Relaxed structures from a DFT study of interstitial O near the interface of Al2O3 on GaN(0001)

They can include metastable forms and reference structures, such as a clean host or a free molecule. Learned potentials proposed many of the starting structures, and made any amorphous part.

A periodic cell (Al104Ga150H8N150O159, charge -2), relaxed in HSE06:
571
Lattice="11.037 11.47 0 -11.92 11.47 0 -0.3313 -0.3754 23.6772" pbc="T T T"
N 2.993 12.332 0.014
N 2.093 15.408 0.033
N 0.353 21.55 0.032
N 2.534 3.999 0.089
N -0.51 4.784 0.126
N -3.597 5.498 0.053
N -4.519 8.548 0.14
N 0.797 10.062 0.086
N -3.18 13.935 0.129
N 8.325 13.927 0.128
N 5.219 14.713 0.076
N -4.066 16.98 0.06
N 4.293 17.717 0.133
N 0.349 1.681 0.202
N 4.743 6.265 0.18
N 6.954 8.562 0.163
N -7.569 9.357 0.18
N 3.901 9.355 0.202
N -5.376 11.64 0.236
N 6.103 11.642 0.248
N -0.107 13.146 0.207
N -0.985 16.268 0.174
N 1.24 18.513 0.237
N 1.685 7.055 0.273
N -1.43 7.826 0.295
N -2.324 10.888 0.284
N 9.155 10.891 0.289
N -1.885 19.308 0.288
Ga -4.936 6.733 0.741
Ga -8.93 10.617 0.729
Ga -6.754 12.951 0.672
Ga 4.723 12.967 0.675
Ga 1.732 13.637 0.709
Ga -9.752 13.657 0.704
Ga -4.563 15.217 0.681
Ga 6.941 15.214 0.704
Ga 3.872 15.905 0.709
Ga -0.986 3.009 0.776
Ga 1.231 5.238 0.808
Ga -1.894 6.002 0.802
Ga 3.479 7.573 0.83
Ga -5.807 9.82 0.817
Ga 5.66 9.836 0.832
Ga 2.55 10.624 0.76
Ga -0.511 11.326 0.804
Ga -3.614 12.202 0.849
Ga -1.439 14.476 0.777
Ga -7.605 15.94 0.76
Ga 0.816 16.668 0.753
Ga -2.355 17.487 0.824
Ga -5.371 18.229 0.776
Ga 3.043 19.024 0.792
Ga -0.098 19.811 0.816
Ga -0.951 22.8 0.795
Ga 0.339 8.343 0.856
Ga -2.796 9.077 0.872
Ga 8.679 9.089 0.886
Ga 7.859 12.207 0.856
N 2.12 2.199 2.678
N -0.963 2.971 2.731
N 4.31 4.49 2.724
N -4.949 6.783 2.718
N 6.529 6.79 2.741
N -8.934 10.62 2.701
N 2.543 10.614 2.732
N -6.731 12.911 2.667
N 4.749 12.905 2.688
N 1.671 13.662 2.689
N -1.416 14.439 2.731
N -4.522 15.201 2.686
N 6.979 15.202 2.709
N 3.863 15.959 2.705
N 0.796 16.723 2.721
N 2.998 19.03 2.739
N -0.961 22.841 2.741
N 1.234 5.259 2.753
N -1.857 6.015 2.759
N 3.438 7.56 2.77
N 0.354 8.323 2.79
N -2.756 9.088 2.802
N 8.725 9.092 2.812
N -5.828 9.853 2.758
N 5.649 9.855 2.774
N -0.525 11.369 2.75
N -3.63 12.162 2.78
N 7.853 12.163 2.787
N -2.309 17.491 2.771
N -0.085 19.795 2.758
Ga -8.483 12.4 3.339
Ga 2.997 12.402 3.347
Ga -6.277 14.684 3.334
Ga 5.203 14.688 3.315
Ga 4.321 17.734 3.339
Ga 0.361 1.694 3.36
Ga 2.552 3.973 3.365
Ga -0.532 4.749 3.392
Ga -3.633 5.504 3.359
Ga 4.764 6.273 3.365
Ga 1.676 7.04 3.403
Ga -1.422 7.801 3.393
Ga -4.523 8.561 3.392
Ga 6.957 8.571 3.407
Ga -7.608 9.349 3.357
Ga 3.872 9.356 3.381
Ga 0.798 10.109 3.408
Ga -2.299 10.88 3.395
Ga 9.183 10.885 3.398
Ga -5.409 11.652 3.362
Ga 6.069 11.658 3.373
Ga -0.084 13.163 3.362
Ga -3.19 13.955 3.37
Ga 8.297 13.954 3.381
Ga 2.113 15.441 3.35
Ga -0.967 16.22 3.372
Ga -4.08 16.972 3.366
Ga 1.236 18.501 3.372
Ga -1.857 19.277 3.39
Ga 0.359 21.575 3.392
N 0.354 1.69 5.321
N 2.543 3.98 5.326
N -0.531 4.747 5.348
N -3.625 5.521 5.316
N 4.762 6.288 5.32
N -1.415 7.806 5.345
N -4.51 8.585 5.34
N -7.61 9.353 5.314
N 3.87 9.352 5.334
N -2.293 10.878 5.346
N 9.191 10.879 5.348
N -5.4 11.65 5.315
N 6.083 11.649 5.325
N -8.492 12.403 5.302
N 2.985 12.403 5.312
N -0.093 13.159 5.323
N -3.178 13.939 5.329
N 8.308 13.937 5.338
N -6.275 14.692 5.298
N 5.206 14.695 5.291
N 2.1 15.451 5.317
N -0.973 16.218 5.335
N -4.07 16.986 5.319
N 4.32 17.759 5.303
N 1.226 18.508 5.329
N -1.853 19.278 5.341
N 0.347 21.572 5.34
N 1.667 7.038 5.352
N 6.97 8.586 5.352
N 0.785 10.103 5.355
Ga 4.317 4.497 5.929
Ga -4.948 6.794 5.944
Ga -5.843 9.866 5.949
Ga -6.731 12.914 5.947
Ga 4.749 12.92 5.944
Ga 6.967 15.208 5.944
Ga 3.876 15.968 5.915
Ga 2.993 19.032 5.94
Ga -0.082 -0.088 5.991
Ga 2.108 2.197 5.975
Ga -0.963 2.96 5.983
Ga 1.228 5.257 5.994
Ga -1.865 6.023 5.968
Ga 6.533 6.795 5.954
Ga 3.435 7.565 5.958
Ga 0.346 8.319 5.989
Ga -2.733 9.089 5.971
Ga 8.749 9.09 5.974
Ga 5.638 9.869 5.961
Ga -8.93 10.625 5.968
Ga 2.547 10.628 5.977
Ga -0.528 11.384 5.993
Ga -3.629 12.149 5.958
Ga 7.852 12.149 5.964
Ga 1.665 13.67 5.971
Ga -1.407 14.433 5.974
Ga -4.511 15.206 5.952
Ga 0.788 16.727 5.979
Ga -2.304 17.492 5.96
Ga -0.09 19.787 5.98
N 2.099 2.2 7.937
N -0.954 2.952 7.944
N -4.061 3.742 7.897
N 4.313 4.512 7.873
N -1.867 6.021 7.919
N -4.936 6.815 7.89
N 6.542 6.814 7.899
N -8.051 7.574 7.894
N 3.427 7.573 7.907
N 0.348 8.312 7.942
N -2.712 9.09 7.922
N -5.845 9.882 7.899
N 5.634 9.881 7.908
N -8.943 10.63 7.918
N 2.535 10.629 7.926
N -11.99 11.375 7.948
N -0.515 11.376 7.95
N -3.625 12.14 7.912
N 7.856 12.139 7.916
N -6.744 12.921 7.895
N 4.737 12.922 7.893
N 1.656 13.672 7.934
N -1.399 14.423 7.937
N -4.505 15.211 7.901
N 3.872 15.983 7.863
N -2.311 17.492 7.912
N -0.091 19.782 7.936
N -3.153 20.56 7.924
N 1.219 5.26 7.966
N 0.777 16.731 7.954
Ga -2.74 2.455 8.535
Ga 2.572 3.978 8.548
Ga -6.708 6.299 8.483
Ga 4.77 6.3 8.493
Ga -4.5 8.616 8.509
Ga 6.979 8.618 8.517
Ga -7.613 9.364 8.532
Ga 3.865 9.365 8.542
Ga -5.406 11.672 8.55
Ga -3.18 13.925 8.536
Ga -6.284 14.706 8.502
Ga 5.195 14.708 8.495
Ga 2.132 15.45 8.538
Ga 0.352 1.669 8.632
Ga -0.572 4.749 8.585
Ga -3.633 5.53 8.554
Ga 1.677 7.057 8.579
Ga -1.41 7.789 8.587
Ga -10.684 10.082 8.61
Ga 0.793 10.084 8.611
Ga -2.283 10.879 8.575
Ga 9.197 10.879 8.575
Ga 6.072 11.673 8.551
Ga -8.497 12.402 8.583
Ga 2.983 12.405 8.58
Ga -0.089 13.141 8.629
Ga -1.013 16.22 8.574
Ga -4.074 17 8.557
Ga 1.238 18.525 8.571
Ga -1.851 19.258 8.582
N -6.692 6.323 10.405
N 4.783 6.322 10.414
N -4.488 8.672 10.439
N 6.988 8.672 10.447
N -6.289 14.732 10.425
N 5.192 14.733 10.418
N -2.737 2.46 10.469
N 2.6 3.98 10.508
N -3.66 5.539 10.515
N -1.404 7.756 10.54
N -7.624 9.382 10.472
N 3.854 9.378 10.48
N -2.261 10.888 10.521
N 9.221 10.887 10.52
N -5.43 11.723 10.497
N 6.049 11.719 10.496
N -8.523 12.402 10.538
N 2.96 12.403 10.533
N -3.177 13.931 10.47
N 2.16 15.451 10.499
N -1.045 16.22 10.545
N -4.105 17.007 10.518
N -1.848 19.226 10.534
N 0.347 1.639 10.628
N -0.601 4.747 10.558
N 1.696 7.035 10.561
N -10.671 10.02 10.574
N 0.806 10.022 10.57
N -0.093 13.111 10.625
N 1.259 18.502 10.555
Ga -4.087 3.725 11.043
Ga 1.224 5.223 11.01
Ga -4.528 15.192 11.048
Ga 0.782 16.688 11.003
Ga -1.007 2.932 11.148
Ga 4.377 4.561 11.077
Ga -4.962 6.876 11.067
Ga 6.513 6.876 11.072
Ga -7.983 7.591 11.076
Ga 3.49 7.59 11.085
Ga -2.704 9.11 11.092
Ga 8.774 9.111 11.09
Ga -5.844 9.925 11.055
Ga 5.63 9.928 11.069
Ga -1.442 14.406 11.141
Ga 3.937 16.03 11.07
Ga 2.123 2.221 11.215
Ga -8.937 10.618 11.207
Ga 2.54 10.621 11.206
Ga -3.635 12.148 11.164
Ga 7.841 12.147 11.162
Ga -6.77 12.998 11.161
Ga 4.713 12.997 11.156
Ga 1.687 13.69 11.21
Ga -1.943 6.026 11.281
Ga 0.341 8.247 11.262
Ga -11.987 11.271 11.291
Ga -0.509 11.272 11.29
Ga -2.385 17.496 11.277
Ga -0.101 19.708 11.253
H -3.591 12.118 12.704
H 7.878 12.106 12.7
O 1.106 5.049 12.84
O -4.872 7.401 12.824
O 6.584 7.402 12.83
O 0.635 16.503 12.828
O -7.575 7.523 12.868
O 3.875 7.506 12.884
O -2.395 8.96 12.914
O -6.137 10.003 12.87
O 5.315 10.003 12.881
O -7.122 13.419 12.924
O 4.384 13.408 12.921
O -4.614 14.84 12.867
O 6.871 14.861 12.861
O -7.169 16.255 12.924
O 4.309 16.252 12.916
O -2.849 20.438 12.916
O 1.411 13.946 13.044
O 1.824 2.479 13.052
O -1.1 3.014 13.076
O -2.43 6.142 13.139
O -0.242 10.695 13.072
O -8.917 10.85 13.095
O 2.546 10.849 13.082
O -1.533 14.49 13.068
O -2.887 17.617 13.131
O -0.687 22.179 13.083
O 0.239 7.872 13.175
O -0.221 19.328 13.157
Al -3.321 7.677 13.674
Al -6.334 14.782 13.744
Al 5.156 14.778 13.747
Al -3.779 19.15 13.671
Al 0.483 3.616 13.795
Al -6.163 8.387 13.805
Al 5.287 8.388 13.808
Al 0.064 15.063 13.799
Al -2.782 2.91 13.895
Al 4.011 6.079 13.929
Al 0.832 6.391 13.95
Al -7.304 10.889 13.933
Al -3.2 14.382 13.873
Al 3.589 17.561 13.908
Al 0.377 17.846 13.937
Al 4.14 10.898 13.952
Al -0.909 9.214 14.078
Al -1.357 20.677 14.069
Al -10.356 11.151 14.304
Al 1.106 11.196 14.292
Al -9.117 13.89 14.552
Al 2.392 13.895 14.555
O 8.201 12.796 14.738
O 1.982 17.7 14.723
O -0.287 5.228 14.814
O 2.415 6.232 14.784
O 6.958 8.632 14.85
O -3.285 12.825 14.761
O -0.743 16.712 14.824
Al -2.141 5.752 14.938
O -4.501 8.625 14.851
Al -2.582 17.218 14.925
O -6.383 6.886 15.032
O 5.082 6.872 15.048
O -7.215 9.429 14.968
O 4.232 9.414 14.97
O -6.411 11.958 15.002
O 5.052 11.953 15.022
O 3.712 15.041 15.005
O -7.833 15.077 15
O -1.821 7.637 15.112
O -0.107 12.345 15.056
O -2.286 19.113 15.096
O 0.398 0.795 15.154
O -2.492 4.023 15.181
O -2.053 10.241 15.191
O 9.433 10.251 15.205
O -8.907 12.24 15.235
O 2.562 12.223 15.199
O 6.246 14.444 15.2
O -5.3 14.46 15.225
O -2.979 15.506 15.156
O 0.255 21.115 15.228
O 0.689 9.721 15.268
O 1.319 3.156 15.368
Al -1.817 11.959 15.375
Al 9.686 11.975 15.357
O 0.931 14.646 15.355
O -3.958 5.942 15.632
Al 6.56 12.64 15.584
Al -4.917 12.654 15.59
O -4.407 17.429 15.648
Al 7.956 9.646 15.937
Al -3.51 9.631 15.953
Al -4.974 7.321 16.119
Al 6.49 7.332 16.123
Al -4.004 4.22 16.29
Al -4.471 15.704 16.282
Al 2.371 6.521 16.541
O -4.232 11.093 16.541
O 7.244 11.099 16.544
Al -7.433 12.321 16.501
Al 4.025 12.332 16.533
Al 1.986 17.975 16.479
Al 0.607 1.955 16.637
Al -0.18 5.02 16.619
Al 0.13 13.417 16.585
Al -0.619 16.502 16.649
Al -7.414 9.164 16.657
Al 4.038 9.156 16.66
Al -7.596 15.452 16.729
O -1.161 1.415 16.84
O -8.913 8.24 16.809
Al 3.92 15.427 16.752
O -1.764 5.802 16.917
O 0.716 6.431 16.941
O 2.518 8.259 16.859
Al 0.973 9.264 16.946
O -1.601 12.702 16.928
O -2.205 17.309 16.933
O 0.327 17.908 16.904
Al 0.531 20.595 16.887
Al -2.311 19.083 17.032
Al -1.846 7.598 17.087
O -3.507 8.262 17.084
O 7.958 8.284 17.078
O -5.787 12.9 17.199
O 5.702 12.917 17.194
O 5.297 8.045 17.344
O -6.152 8.067 17.339
O -8.111 13.854 17.295
O 3.352 13.851 17.301
O -0.704 14.906 17.31
O 2.936 16.803 17.327
O 3.221 5.244 17.417
O 3.963 10.746 17.441
O -6.018 16.009 17.363
O 5.519 15.981 17.361
O -1.15 20.374 17.428
O -0.04 3.52 17.516
O -0.717 8.939 17.467
O -7.508 10.761 17.454
O -3.446 15.29 17.748
O -2.956 3.8 17.769
O 1.099 12.791 17.942
Al -1.906 2.44 18.032
Al -2.268 13.984 17.954
Al 6.69 11.843 18.07
Al -4.751 11.857 18.069
O -10.43 12.851 18.113
O -9.927 9.867 18.47
O 1.489 9.935 18.556
Al -2.411 5.327 18.701
O -3.442 12.715 18.747
Al -2.836 16.79 18.683
O 8.056 12.635 18.75
Al 2.504 13.776 18.904
O 1.564 15.392 18.946
O -1.794 7.114 18.96
Al -8.587 13.809 18.996
O -2.21 18.71 18.982
Al -6.404 7.698 19.059
Al 5.044 7.687 19.067
Al -1.097 9.491 19.124
Al -1.655 20.749 19.123
O -5.547 10.797 19.237
O 5.896 10.788 19.229
Al -10.401 11.45 19.208
Al -6.023 16.119 19.186
Al 5.441 16.111 19.187
O 2.14 3.678 19.349
Al 4.066 10.651 19.346
Al 2.494 16.818 19.334
O -1.08 22.473 19.318
Al 0.314 3.443 19.391
Al 2.91 5.341 19.377
O -6.814 6.042 19.439
O 4.641 6.013 19.429
O -7.727 8.839 19.415
O 3.712 8.81 19.407
O -2.754 10.146 19.354
O 8.677 10.107 19.377
Al -7.367 10.665 19.352
Al 1.087 11.684 19.421
O -1.168 16.425 19.352
O -0.914 2.172 19.512
O -0.762 4.92 19.474
O 1.659 6.658 19.457
O -0.617 11.164 19.456
O -1.43 13.761 19.531
O 1.262 18.168 19.462
O -8.515 12.084 19.601
O 2.998 12.056 19.594
Al -0.027 14.832 19.646
O -3.939 5.18 19.708
Al 1.904 8.484 19.659
Al 9.411 11.95 19.684
Al -2.088 12.081 19.695
O -7.093 14.75 19.682
O 4.337 14.801 19.666
O -4.381 16.676 19.706
Al 1.501 19.94 19.652
Al -0.214 6.66 19.791
Al -0.617 18.107 19.789
O -4.978 8.116 19.931
O 6.464 8.113 19.946
Al -4.325 9.695 19.851
Al 7.095 9.698 19.872
O 0.07 8.496 20.081
O -0.328 19.981 20.094
O 1.201 13.516 20.357
O -10.336 11.197 21.133
O 1.227 11.049 21.238
O 2.625 16.449 21.226
O 0.548 3.602 21.324
O 3.041 5.133 21.309
O -7.488 10.626 21.323
O 4 10.582 21.331
O 6.35 13.582 21.328
O -2.628 12.124 21.432
O 8.89 12.099 21.423
O -5.189 13.58 21.374
O 0.094 15.385 21.4
O 2.024 8.547 21.498
O -9.433 8.675 21.47
Al 4.846 14.415 21.456
O -1.205 17.827 21.526
O -2.493 3.863 21.599
Al -3.867 5.122 21.646
O -0.694 6.32 21.552
O -4.213 9.748 21.625
O 7.232 9.765 21.643
Al 2.771 11.939 21.648
O -8.506 13.758 21.552
Al -6.677 14.429 21.567
O -2.972 15.364 21.62
O 5.391 16.243 21.557
O -6.121 16.254 21.552
Al -4.331 16.619 21.648
O -3.454 6.918 21.724
O -6.66 7.621 21.732
Al -8.747 11.923 21.668
O 3.248 13.684 21.748
Al 1.803 14.85 21.734
O -3.935 18.408 21.735
O -1.904 20.747 21.749
O 4.816 7.639 21.758
O -1.434 9.262 21.786
Al 0.498 9.542 21.824
Al 0.03 21.061 21.75
Al 2.241 3.64 21.875
Al -0.854 4.526 21.907
Al -4.852 8.059 21.868
Al 6.603 8.085 21.896
Al -3.575 13.631 21.917
Al 7.937 13.616 21.917
Al 4.003 17.309 21.924
Al 4.467 5.9 21.991
Al -7.803 8.998 21.998
Al 3.635 8.992 22.017
Al -1.355 16.075 21.988
Al -1.847 7.525 22.142
Al -2.699 10.484 22.135
Al 8.754 10.484 22.146
Al -2.327 19.024 22.135
H -0.006 1.289 22.861
H 1.352 6.721 22.933
H -5.67 11.236 22.895
H 5.797 11.234 22.905
H -0.443 12.748 22.864
H 0.91 18.158 22.895
N -8.82 11.978 23.65
N -6.659 14.338 23.668
